Computed values

Task: estimate the r2SCAN+rVV10 result for Tl2CdGeTe4 (I-42m, #121) (T/K = 300).
Answer: median speed of heat-carrying phonons along the lowest-κ direction 0.75 km/s and median τph (heat carriers, lowest-κ direction) 6.8 ps

Task: estimate the r²SCAN result for Mg4NF5 (C2/m, #12) (T/K = 300).
Answer: median group velocity vg of the heat carriers in the direction of maximum thermal conductivity 3.0 km/s and median lifetime of the phonons responsible for heat conduction along the easiest heat-flow direction 0.82 ps

Task: estimate the r2SCAN+U+rVV10 result for AgCoF6 (P-1) (at 300 K).
Answer: median group velocity vg of the heat carriers in the direction of maximum thermal conductivity 2.2 km/s and median lifetime of the phonons responsible for heat conduction along the easiest heat-flow direction 4.4 ps

Q: What does r2SCAN+U give for FeB2O4 (P-1) (at 300 K)?
A: The median group velocity vg of the heat carriers in the direction of maximum thermal conductivity is 3.8 km/s and the median lifetime of the phonons responsible for heat conduction along the easiest heat-flow direction is 5.5 ps.

Q: What does r2SCAN+rVV10 give for KMnBi (P4/nmm, #129) (T/K = 300)?
A: The median group velocity vg of the heat carriers in the direction of maximum thermal conductivity is 1.2 km/s and the median lifetime of the phonons responsible for heat conduction along the easiest heat-flow direction is 26 ps.

Task: estimate the r²SCAN result for NaNbSeS (P63mc, #186) (T/K = 300).
Answer: median group velocity vg of the heat carriers in the direction of maximum thermal conductivity 2.3 km/s and median lifetime of the phonons responsible for heat conduction along the easiest heat-flow direction 11 ps

Q: What does r2SCAN+U give for AgCr3O8 (C2/m) (at 600 K)?
A: The median group velocity vg of the heat carriers in the direction of maximum thermal conductivity is 2.0 km/s and the median lifetime of the phonons responsible for heat conduction along the easiest heat-flow direction is 0.72 ps.

Q: What does r2SCAN+rVV10 give for InGaSeS (P-3m1, #164) (T/K = 300)?
A: The median group velocity vg of the heat carriers in the direction of maximum thermal conductivity is 1.6 km/s and the median lifetime of the phonons responsible for heat conduction along the easiest heat-flow direction is 35 ps.

Task: estimate the r²SCAN result for Ca2HfS4 (Cmmm, #65) (T/K = 600).
Answer: median speed of heat-carrying phonons along the lowest-κ direction 1.9 km/s and median τph (heat carriers, lowest-κ direction) 5.6 ps

Task: estimate the r2SCAN+rVV10 result for GaSe2 (P-1, #2) (T/K = 600).
Answer: median group velocity vg of the heat carriers in the direction of maximum thermal conductivity 1.5 km/s and median lifetime of the phonons responsible for heat conduction along the easiest heat-flow direction 4.3 ps

Task: estimate the r2SCAN+rVV10 result for Hg2WO4 (mercurous tungstate) (C2/c, #15) (T/K = 300).
Answer: median speed of heat-carrying phonons along the lowest-κ direction 0.80 km/s and median τph (heat carriers, lowest-κ direction) 15 ps

Task: estimate the r²SCAN result for Pr3UO6Cl3 (P63/m, #176) (T/K = 600).
Answer: median group velocity vg of the heat carriers in the direction of maximum thermal conductivity 1.9 km/s and median lifetime of the phonons responsible for heat conduction along the easiest heat-flow direction 1.8 ps

Task: estimate the r²SCAN result for Hg2Mo2O7 (P-1, #2) (T/K = 600).
Answer: median group velocity vg of the heat carriers in the direction of maximum thermal conductivity 1.9 km/s and median lifetime of the phonons responsible for heat conduction along the easiest heat-flow direction 2.6 ps

Q: What does r²SCAN give for BaBPO5 (barium borophosphate) (P3121, #152) (T/K = 600)?
A: The median group velocity vg of the heat carriers in the direction of maximum thermal conductivity is 2.7 km/s and the median lifetime of the phonons responsible for heat conduction along the easiest heat-flow direction is 0.54 ps.

Task: estimate the r2SCAN+U+rVV10 result for CrI3 (chromium triiodide) (R-3, #148) (T/K = 300).
Answer: median speed of heat-carrying phonons along the lowest-κ direction 1.0 km/s and median τph (heat carriers, lowest-κ direction) 25 ps

Task: estimate the r2SCAN+rVV10 result for Au2SnF8 (P-1) (at 300 K).
Answer: median speed of heat-carrying phonons along the lowest-κ direction 0.95 km/s and median τph (heat carriers, lowest-κ direction) 5.9 ps